{"formula": "Fe6Co2N", "sg": "I4/mmm", "case": "(101) surface, 12.3 Å film", "xc": "DFT-r2SCAN", "mean distance to the nearest neighbour [Å]": 2.043, "distance between the film's outermost nuclei [Å]": 11.17, "shortest distance between two atoms [Å]": 1.820}